DFT results

- amorphous Si3N4 film surface with NH2 and NH site densities of 4.3 and 4.3 nm⁻², respectively, reaction N-H* + MoO2Br2 → N-MoO2Br* + HBr at a full inhibitor layer of acetic acid (bound by AcOH + NH2* → C2H3O2* + NH3; 4.3 per nm²), less one molecule per cell,, simulation cell cross-section 1.16 nm²: HSE06-D3(BJ)//r2SCAN+rVV10 (remark: not checked against measurements; its edge-sharing tetrahedra may be unusually reactive; one patch of a glass that a learned potential made; the slab has a lower form) apparent barrier (transition state vs. separated reactants) -0.18 eV, ΔE‡ (from the adsorbed state) 1.31 eV, change in transition-state energy due to the inhibitor (inhibited − uninhibited, most favorable site on each) 1.01 eV, reaction energy with the products still adsorbed, referenced to the separated reactants -0.52 eV, energy of the separated products relative to the separated reactants -0.15 eV
- α-cristobalite SiO2(101) with 4.9 single silanols per nm², reaction O-Co(C5H5)* + H2O → O-Co(OH)* + CpH (co-reactant's ligand exchange; following O-H* + CoCp2 → O-Co(C5H5)* + CpH; the grafted Co is bonded to one O and one OH of the surface), 1.63 nm² cell: r2SCAN+rVV10 (remark: this method missed its lab check on barriers; a spin crossing wasn't calculated; the reference surface isn't in its lowest form; the reference surface relaxed to a lower form) apparent activation energy (TS relative to the separated reactants) 0.28 eV, reverse activation barrier measured from the adsorbed final state 0.41 eV
- amorphous HfO2 with 6.7×10¹⁴ OH/cm², reaction O-H* + Hf(MeCp)2Me(OMe) → O-Hf(MeCp)2(OMe)* + CH4 (Hf(MeCp)2Me(OMe) = methoxo(methyl)bis(methylcyclopentadienyl)hafnium) at a full inhibitor layer of butylphosphonic acid (bound by BuPO3H2 + OH* → PC4H10O3* + H2O; 3.3 per nm²), less one molecule per cell,, simulation cell cross-section 1.19 nm²: HSE06-D3(BJ)//r2SCAN+rVV10 (remark: not checked against measurements; an unconfirmed saddle; one patch of a glass that a learned potential made) apparent barrier (transition state vs. separated reactants) -0.36 eV, ΔE‡ (from the adsorbed state) 0.92 eV, change in transition-state energy due to the inhibitor (inhibited − uninhibited, most favorable site on each) 0.31 eV
- amorphous Al2O3 with 7.2×10¹⁴ OH/cm², reaction O-[C4H12NSi]* + WF6 → O-WF5* + [C4H12NSi]F at a full inhibitor layer of bis(dimethylamino)dimethylsilane (bound by SiMe2(NMe2)2 + H* → SiC4H12N* + C2H7N; 1.8 per nm²), simulation cell cross-section 1.11 nm²: optB88-vdW//r2SCAN+rVV10 (remark: not checked against measurements; an unconfirmed saddle; one patch of a glass that a learned potential made; the slab has a lower form) apparent barrier (transition state vs. separated reactants) 0.81 eV, ΔE‡ (from the adsorbed state) 1.30 eV
- clean molybdenum (110) surface, reaction HfCl4 → HfCl3* + Cl* at a full inhibitor layer of butylphosphonic acid (bound by BuPO3H2 → PC4H10O3* + ½ H2; 5.9 per nm²), simulation cell cross-section 1.54 nm²: r2SCAN+rVV10 (remark: not checked against measurements; a higher saddle may lie on the way; an inhibitor lifts off the surface, over an unknown barrier; includes a rearrangement of the surface; the inhibitors move aside, over an unknown barrier; the top may be a constrained point on the way into the layer) apparent barrier (transition state vs. separated reactants) 1.04 eV, change in transition-state energy due to the inhibitor (inhibited − uninhibited, most favorable site on each) 4.23 eV
- clean ruthenium (0001) surface, reaction HfCp(NMe2)3 → Hf(C5H5)(NMe2)2* + NMe2* (HfCp(NMe2)3 = (cyclopentadienyl)tris(dimethylamido)hafnium) at a full inhibitor layer of CF3COOH (bound by CF3COOH → C2O2F3* + ½ H2; 6.3 per nm²), simulation cell cross-section 1.57 nm²: r2SCAN+rVV10 (remark: not checked against measurements; a surface atom is drawn up, over an unknown barrier; its electronic state is in doubt; the top may be a constrained point on the way into the layer) apparent barrier (transition state vs. separated reactants) 5.72 eV, change in transition-state energy due to the inhibitor (inhibited − uninhibited, most favorable site on each) 8.21 eV
- clean (001) surface of C54-TiSi2, reaction [C2H3O2]* + Hf(NMe2)4 → NMe2* + [C2H3O2]Hf(NMe2)3* (Hf(NMe2)4 = tetrakis(dimethylamido)hafnium) at a full inhibitor layer of acetic acid (bound by AcOH → C2H3O2* + H*; 3.2 per nm²), simulation cell cross-section 1.57 nm²: r2SCAN+rVV10 (remark: not checked against measurements; from a constrained structure, not a true saddle; the slab has a lower form) apparent barrier (transition state vs. separated reactants) -0.37 eV, ΔE‡ (from the adsorbed state) 0.65 eV
- bare W(110), reaction Hf(NMe2)4 → Hf(NMe2)3* + NMe2* (Hf(NMe2)4 = tetrakis(dimethylamido)hafnium) at a full inhibitor layer of 1,3-dimethylimidazol-2-ylidene (bound by IMe → C5H7N2* + ½ H2; 3.4 per nm²), 1.48 nm² cell: r2SCAN+rVV10 (remark: not checked against measurements) apparent barrier (transition state vs. separated reactants) 1.97 eV, ΔE‡ (from the adsorbed state) 2.72 eV, change in transition-state energy due to the inhibitor (inhibited − uninhibited, most favorable site on each) 5.55 eV, reaction energy with the products still adsorbed, referenced to the separated reactants 1.66 eV
- hydroxylated m-ZrO2(-111) surface (4.5 bridging OH/nm²), reaction O-H* + Ru(tmm)(CO)3 → O-Ru(CO)3(tmm·H)* (Ru(tmm)(CO)3 = tricarbonyl(trimethylenemethane)ruthenium) at a full inhibitor layer of acetylacetone (enol) (bound by Hacac + OH* → C5H7O2* + H2O; 3.0 per nm²), simulation cell cross-section 1.33 nm²: optB88-vdW//r2SCAN+rVV10 (remark: not checked against measurements; from a constrained structure, not a true saddle) apparent barrier (transition state vs. separated reactants) 2.84 eV, ΔE‡ (from the adsorbed state) 3.47 eV, change in transition-state energy due to the inhibitor (inhibited − uninhibited, most favorable site on each) 2.72 eV
- clean copper (111) surface, reaction HfCp(NMe2)3 → Hf(C5H5)(NMe2)2* + NMe2* (HfCp(NMe2)3 = (cyclopentadienyl)tris(dimethylamido)hafnium) at a full inhibitor layer of butyl(dimethylamino)dimethylsilane (bound by SiMe2(nBu)(NMe2) → SiC8H20N* + ½ H2; 1.3 per nm²), less one molecule per cell,, simulation cell cross-section 1.48 nm²: optB88-vdW//r2SCAN+rVV10 (remark: not checked against measurements; the inhibitors move aside, over an unknown barrier) apparent barrier (transition state vs. separated reactants) -0.22 eV, ΔE‡ (from the adsorbed state) 1.19 eV, change in transition-state energy due to the inhibitor (inhibited − uninhibited, most favorable site on each) 0.18 eV, reaction energy with the products still adsorbed, referenced to the separated reactants -1.09 eV
- amorphous WO3 with 4.1 OH per nm² (a model of tungsten's native oxide), reaction Hf(NMe2)4 → HfC8H24N4(H2)* (in which the surface's O-H bond parts, with what it took from the surface in brackets; Hf(NMe2)4 = tetrakis(dimethylamido)hafnium) at a full inhibitor layer of acetic acid (bound by AcOH + OH* → C2H3O2* + H2O; 3.4 per nm²), less one molecule per cell,, 1.46 nm² cell: r2SCAN+rVV10 (remark: not checked against measurements; one patch of a glass that a learned potential made) apparent barrier (transition state vs. separated reactants) -0.92 eV, ΔE‡ (from the adsorbed state) 0.68 eV, reaction energy with the products still adsorbed, referenced to the separated reactants -3.27 eV
- amorphous organosilicate dielectric (SiCOH) averaging 0.67 methyl groups per silicon atom (simulated as Si27C18O45H54), reaction Si-CH3 + HCl → Si-Cl + CH4 of one molecule with one Si-CH3 bond, site selected as typical, Si–C distance 1.84 Å, first shell of 3 O and 1 C for the attacked Si, 3 H and 1 Si for the leaving C, Si–C–neighbor angles 107°, 112°, 113°: PBE0-D3(BJ) on r2SCAN+rVV10 geometries (remark: barely checked against measurements; the glass is a bond-switching model; probably about 0.2 eV too low, to judge by coupled cluster on molecules) TS energy (relative to the isolated molecule and bare glass) 1.69 eV, energy barrier relative to the most stable pre-reaction complex at the bond 1.67 eV
- amorphous Hf2Si2O5N2, reaction Si-O + H2O → Si-OH + H-O of one molecule with one Si-O bond, at one 1.7 Å bond picked as typical, with the attacked Si bonded to 3 O and 1 N, and the leaving O to 2 Si and 1 Hf at angles of 121° and 127° to the bond: r2SCAN+rVV10 (remark: barely checked against measurements; a learned potential made the glass; other bonds change too; probably about 0.2 eV too low, to judge by coupled cluster on molecules; the search is unsure in glasses with a metal) TS energy (relative to the isolated molecule and bare glass) 2.08 eV
- amorphous Ta2O5 with 4.7×10¹⁴ OH/cm², reaction [C4H12NSi]* + Ru(tmm)(CO)3 → [C4H12NSi]Ru(tmm)(CO)2* + CO (Ru(tmm)(CO)3 = tricarbonyl(trimethylenemethane)ruthenium) at a full inhibitor layer of bis(dimethylamino)dimethylsilane (bound by SiMe2(NMe2)2 + H* → SiC4H12N* + C2H7N; 3.1 per nm²), less one molecule per cell,, simulation cell cross-section 1.27 nm²: ωB97M-V//r2SCAN+rVV10 (remark: not checked against measurements; an unconfirmed saddle; one patch of a glass that a learned potential made; the slab has a lower form) apparent barrier (transition state vs. separated reactants) 1.34 eV, ΔE‡ (from the adsorbed state) 1.90 eV
- a-Si2N2O with NH2, OH and NH surface densities of 1.7, 3.4 and 3.4 nm⁻², reaction O-H* + SiHCl3 → O-SiHCl2* + HCl, simulation cell cross-section 1.18 nm²: HSE06-D3(BJ)//r2SCAN+rVV10 (remark: r2SCAN+rVV10 missed its lab check on barriers; its edge-sharing tetrahedra may be unusually reactive; one patch of a glass that a learned potential made; the slab has a lower form) apparent barrier (transition state vs. separated reactants) -0.33 eV
- bare TiN(100), reaction HfCl4 → HfCl3* + Cl* at a full inhibitor layer of butanal (bound by butanal → C4H7O* + ½ H2; 5.6 per nm²), 1.78 nm² cell: rev-vdW-DF2//r2SCAN+rVV10 (remark: not checked against measurements; an unconfirmed saddle; other bonds change too) apparent barrier (transition state vs. separated reactants) -0.17 eV, change in transition-state energy due to the inhibitor (inhibited − uninhibited, most favorable site on each) 1.49 eV